DFT results

* NiAsO4 (space group I41md, tetragonal): r2SCAN+U largest atomic moment 1.16 μB, magnetisation 0.21 T, lead of parallel spins over the best other order 71 meV per magnetic atom
* barium zinc antimonide (BaZn2Sb2) (space group Pnma, orthorhombic): r2SCAN density 6.09 g/cm³, energy above competing phases -65 meV/atom, cohesive energy 2.69 eV/atom
* rhodium telluride (Rh3Te4) (space group C2/m, monoclinic): r2SCAN+rVV10 density 8.89 g/cm³, energy above competing phases 3 meV/atom, cohesive energy 4.36 eV/atom, states at Fermi level 0.41 per eV per atom
* aluminum tantalum oxide (AlTa3O9) (space group Pmc21, orthorhombic): r2SCAN net magnetic moment 0.00 μB/atom
* calcium gallium silicide (Ca4Ga3Si) (space group Pmm2, orthorhombic): r2SCAN resistivity at 300 K of a square wire 8 nm wide in r2SCAN, with any correction for spin-orbit coupling 45.8 μΩ cm, Drude lifetime of the electrons at 300 K in r2SCAN, with any correction for spin-orbit coupling 11.5 fs, phonon-limited resistivity at 77 K by Ziman's formula in r2SCAN, with any correction for spin-orbit coupling 8.03 μΩ cm, plasma energy in r2SCAN, with any correction for spin-orbit coupling 2.99 eV, rise of the phonon-limited resistivity with temperature at 300 K in r2SCAN, with any correction for spin-orbit coupling 0.357 % per K, ratio of the highest to the lowest resistivity by direction 4.72
* Ba3Ge6O9N4 (space group P3, trigonal): r2SCAN bulk modulus 76 GPa
* holmium tungsten boride (HoWB4) (space group Pbam, orthorhombic): r2SCAN bulk modulus 234 GPa
* Si2Te(010) surface (space group Cmcm, orthorhombic): r2SCAN+D4 work function 4.10 eV
* nickel oxide (Ni5O6) (space group C2/m, monoclinic), gap: own, wavelength: 365, period: 100, width: 30, height: 150: Meep, on r2SCAN wire-grid extinction ratio at 365 nm 18.9 dB, wire-grid transmittance at 365 nm 66 %
* Hf2CBi (space group P63/mmc, hexagonal): r2SCAN density 13.23 g/cm³, cohesive energy 6.32 eV/atom, states at Fermi level 0.41 per eV per atom
* NaSb2Te4 (space group R-3m, rhombohedral): r2SCAN+rVV10 bulk modulus 32 GPa
* Cu2ZnSiTeS3 (space group P1): r2SCAN electronic permittivity by r2SCAN 7.82
* Ti2MoCu intermetallic (space group Fm-3m, cubic): r2SCAN, quasi-harmonic to first order mean linear thermal expansion at 300 K by r2SCAN 8.4 10⁻⁶/K, mean linear thermal expansion from 300 to 1000 K by r2SCAN 9.0 10⁻⁶/K, mean Grüneisen parameter at 300 K by r2SCAN 1.56, thermal pressure coefficient at 300 K by r2SCAN 4.11 MPa/K
* Ag2MgGeS4 (space group Pc), temperature: 900, bands: hse06, carriers: electrons, doping: 19: AMSET without the carriers' screening of phonons (r2SCAN's bands fitted to HSE06's, with spin-orbit coupling) mobility of electrons at 900 K by AMSET 39 cm²/(V s), mobility of electrons at 900 K by AMSET along the second-best axis 37 cm²/(V s), share of polar phonons in the pure crystal's scattering of electrons at 900 K 93 %, rate at which polar phonons scatter electrons in the pure crystal at 900 K 148.8 per ps, mobility with 10¹⁹ electrons per cm³ at 900 K by AMSET 32 cm²/(V s), conductivity with 10¹⁹ electrons per cm³ at 900 K by AMSET 52 S/cm
* copper mercury indium telluride (CuHgInTe3) (space group Cm, monoclinic): r2SCAN calculated Kane energy of the transition across the least direct gap 2.24 eV
* TaRhGa intermetallic (space group P-62m, hexagonal): the Boltzmann equation for a metal (r2SCAN, scaled by Ziman's formula, with PBEsol's spin-orbit correction) phonon-limited resistivity at 77 K by Ziman's formula in r2SCAN, with any correction for spin-orbit coupling 15.14 μΩ cm
* thallium iron chloride (Tl3FeCl5) (space group I4/mcm, tetragonal): r2SCAN with the gap of HSE06, with independent particles film's extinction coefficient k at 365 nm 0.00, film's refractive index n at 365 nm 1.99
* ThGeS (space group I4/mmm, tetragonal): r2SCAN with the coupling to phonons Sommerfeld coefficient γ in r2SCAN 3.25 mJ/(mol K²)
* K2MnV2O7 (space group P-421m): r2SCAN+U largest atomic moment 4.01 μB, magnetisation 0.00 T, lead of parallel spins over the best other order -1 meV per magnetic atom
* Rb2Te2 (space group Pbam): HSEsol volume 38.3 Å³/atom
* CdInSbTe(100) surface (space group Pca21, orthorhombic): r2SCAN+rVV10 surface energy 0.41 J/m2
* indium aluminum phosphide (InAl2P3) (space group Cc, monoclinic): HSE06 calculated least direct gap 2.51 eV
* ZnV4(PO4)6 (space group P-1): r2SCAN+U (remark: without scattering by spins) lattice thermal conductivity along a at 300 K by the Boltzmann equation in r2SCAN+U 2.74 W/(m K), lattice thermal conductivity along b at 300 K by the Boltzmann equation in r2SCAN+U 2.27 W/(m K), lattice thermal conductivity along c at 300 K by the Boltzmann equation in r2SCAN+U 2.75 W/(m K), lattice thermal conductivity in its best direction at 300 K by the Boltzmann equation in r2SCAN+U 3.07 W/(m K), mean lattice thermal conductivity with one isotope of each element at 300 K by the Boltzmann equation in r2SCAN+U 2.67 W/(m K)
* tantalum telluride (Ta2Te3) (space group C2/m, monoclinic): vdW-DF3-opt2 net magnetic moment 0.00 μB/atom